Calculations on a (10-10) surface slab of SnIn2Rh2 (about 8 Å thick (on the ordered crystal's own axes)) with HSEsol+SOC yield an average DOS within approximately ±0.2 eV of the Fermi level of 0.401 states/eV per atom.
Calculations on GaIr2TiLa (I-4m2) with r²SCAN-L yield a calculated bandgap energy of 0.00 eV.
With rMS-RPBEl, we obtain for MnHf2Ba3O9 (P-3m1) (remark: doubtful) a directional harmonic mean hole mass ⟨1/mh*⟩⁻¹ of 1.676 m₀.
With r²SCAN+rVV10, we obtain for a (100) slab of SnZrHf (P4/nmm) (10.2 Å film) (remark: doubtful: it includes the strain energy of another functional's geometry) a γ_surf of 2.05 J/m².